DFT results

Task: estimate the HSE06 result for Au$_{\mathrm{Si}}$ in 4H-carborundum (in its lowest form at each charge) (remark: not checked against measurements).
Answer: lowest principal value of the elastic dipole (positive if it expands the crystal) (charge +1, Fermi level at the valence band top) 7.8 eV, middle principal value of the elastic dipole (positive if it expands the crystal) (charge +1, Fermi level at the valence band top) 11.9 eV and highest principal value of the elastic dipole (positive if it expands the crystal) (charge +1, Fermi level at the valence band top) 15.4 eV

Task: estimate the DD-r2SCAN result for B on Al's site next to a vacancy of Al in wurtzite AlN (P63mc) (in its lowest form at each charge) (remark: not checked against measurements).
Answer: lowest principal value of the elastic dipole (positive if it expands the crystal) (charge -3, Fermi level at the valence band top) -27.6 eV, middle principal value of the elastic dipole (positive if it expands the crystal) (charge -3, Fermi level at the valence band top) 7.0 eV and highest principal value of the elastic dipole (positive if it expands the crystal) (charge -3, Fermi level at the valence band top) 13.5 eV

Q: What does HSE06 give for N on O's site next to Si on Hf's site in monoclinic HfO2 (P21/c) (in its lowest form at each charge) (remark: the supercell may bias an open shell's anisotropy; not checked against measurements)?
A: The lowest principal value of the elastic dipole (positive if it expands the crystal) (charge +2, Fermi level at the valence band top) is -9.0 eV, the middle principal value of the elastic dipole (positive if it expands the crystal) (charge +2, Fermi level at the valence band top) is 4.1 eV and the highest principal value of the elastic dipole (positive if it expands the crystal) (charge +2, Fermi level at the valence band top) is 16.0 eV.

Q: What does r²SCAN give for W$_{\mathrm{Si}}$ in c-elemental silicon (in its lowest form at each charge)?
A: The lowest principal value of the elastic dipole (positive if it expands the crystal) (charge -1, Fermi level at the valence band top) is 1.7 eV, the middle principal value of the elastic dipole (positive if it expands the crystal) (charge -1, Fermi level at the valence band top) is 1.7 eV and the highest principal value of the elastic dipole (positive if it expands the crystal) (charge -1, Fermi level at the valence band top) is 4.4 eV.

Q: What does r²SCAN give for N on O's site next to a vacancy of Al in α-Al2O3 (R-3c) (in its lowest form at each charge) (remark: the supercell may bias an open shell's anisotropy; not checked against measurements)?
A: The lowest principal value of the elastic dipole (positive if it expands the crystal) (charge -1, Fermi level at the valence band top) is -3.7 eV, the middle principal value of the elastic dipole (positive if it expands the crystal) (charge -1, Fermi level at the valence band top) is 6.8 eV and the highest principal value of the elastic dipole (positive if it expands the crystal) (charge -1, Fermi level at the valence band top) is 15.6 eV.

Q: What does DD-r2SCAN give for interstitial Ga in InGaZnO4 (P2/m) (with its cations ordered, in its lowest form at each charge) (remark: the same atoms are lower as another defect; not checked against measurements)?
A: The lowest principal value of the elastic dipole (positive if it expands the crystal) (charge +1, Fermi level at the valence band top) is 18.0 eV, the middle principal value of the elastic dipole (positive if it expands the crystal) (charge +1, Fermi level at the valence band top) is 19.6 eV and the highest principal value of the elastic dipole (positive if it expands the crystal) (charge +1, Fermi level at the valence band top) is 39.0 eV.

Task: estimate the r²SCAN result for the H$_{\mathrm{i}}$–W$_{\mathrm{Hf}}$ center in hafnium zirconate (HfZrO$_4$) (Pc) (an ordered alloy, in its lowest form at each charge) (remark: the supercell may bias an open shell's anisotropy; not checked against measurements).
Answer: lowest principal value of the elastic dipole (positive if it expands the crystal) (charge -1, Fermi level at the valence band top) -1.7 eV, middle principal value of the elastic dipole (positive if it expands the crystal) (charge -1, Fermi level at the valence band top) 3.0 eV and highest principal value of the elastic dipole (positive if it expands the crystal) (charge -1, Fermi level at the valence band top) 12.3 eV

Q: What does HSEsol give for Ca$_{\mathrm{Ga}}$ in beta-gallium sesquioxide (C2/m) (in its lowest form at each charge) (remark: not checked against measurements)?
A: The lowest principal value of the elastic dipole (positive if it expands the crystal) (charge -1, Fermi level at the valence band top) is 13.0 eV, the middle principal value of the elastic dipole (positive if it expands the crystal) (charge -1, Fermi level at the valence band top) is 13.8 eV and the highest principal value of the elastic dipole (positive if it expands the crystal) (charge -1, Fermi level at the valence band top) is 16.7 eV.